* Nb2PtAu intermetallic (P4/mmm, No. 123), keeping the Nb2PtNi lattice: HSEsol+SOC (remark: doubtful) density of states N(E) averaged over approximately EF ± 0.2 eV 0.366 states/eV per atom, Fermi-surface average of vF 5.921 10⁵ m/s
* D019 SnNi3, (10-10) biaxial strain, ε = -1.6%: r2SCAN density of states N(E) averaged over approximately EF ± 0.2 eV 0.559 states/eV per atom, strain energy 6.851 meV/atom, average in-plane stress (σxx + σyy)/2 (tensile > 0) -5.607 GPa
* Ca2LaS3 (P-3m1): WC density of states N(E) averaged over approximately EF ± 0.2 eV 0.266 states/eV per atom
* Mn3Ba2As2O2 (I-4m2, No. 119): PBEsol+U density of states N(E) averaged over approximately EF ± 0.2 eV 0.076 states/eV per atom, spin polarization near the Fermi level 22.09 %, maximum local spin moment 4.569 μ_B